{"formula": "the reaction Ni(dmap)2* → Ni(CH3N(CH3)CH2C(CH3)O)(dmap)* + H* on Al-terminated Ni2Al3(10-11)", "case": "dmap: 1-dimethylamino-2-propoxide", "xc": "harmonic transition-state theory on RPBE//rev-vdW-DF2", "lg(k_fwd/s⁻¹) at 200 °C": -0.2, "lg(k_fwd/s⁻¹) at 300 °C": 2.3, "lg(k_fwd/s⁻¹) at 400 °C": 4.0, "reactive sticking coefficient at 300 °C (log10)": 0.0}
{"formula": "hydroxylated α-phase Al2O3(0001) at 15.3 bridging OH per nm²", "case": "reaction O-H* + SnMe(NMe2)3 → O-SnMe(NMe2)2* + HNMe2 (first ligand exchange), 1.37 nm² supercell", "xc": "r2SCAN+rVV10", "theoretical pre-reaction bandgap of the thin slab with surface states included [eV]": 4.96, "theoretical gap between the highest occupied and lowest unoccupied levels of the thin slab at the transition state (surface states included) [eV]": 3.33}